Calculated properties

crystal, symmetry, system, method, remark, ⁶⁹Ga isotropic hyperfine coupling [MHz], axial hyperfine coupling constant b of ⁶⁹Ga (with A∥ = a + 2b) [MHz]
β-gallium oxide, -, "magnesium-carbon pair (Mg_Ga–C_O), charge 0, spin 1/2, on the O site with 3 Ga at a mean 1.91 Å and the Ga site with 6 O at a mean 2.00 Å, about C1 symmetry, nucleus: Ga with 5 O at 1.97 to 2.08 Å and 1 C at 2.02 Å, 2.02 Å from the atom with the most spin", PBEsol on HSE06 geometries, the isotropic part lacks core polarization, -16.1, 6.66
hexagonal gallium nitride, -, "oxygen-manganese pair (O_N–Mn_Ga), charge +1, spin 2, about Cs symmetry, nucleus: Ga with 4 N at 1.94 to 1.98 Å, 3.24 Å from the atom with the most spin", DD-PBE0 on HSE06 geometries, the isotropic part lacks core polarization, 15.6, 0.94
zinc-blende gallium arsenide, "F-43m, cubic", "gold substituting for gallium, charge 0, spin 1, about C3v symmetry, nucleus: Ga with 4 As at 2.45 to 2.47 Å, 3.99 Å from the atom with the most spin, mean of 6 alike", PBEsol on HSE06 geometries, the ground state is unsure; sensitive to the k-mesh; the isotropic part lacks core polarization, 2.76, 2.42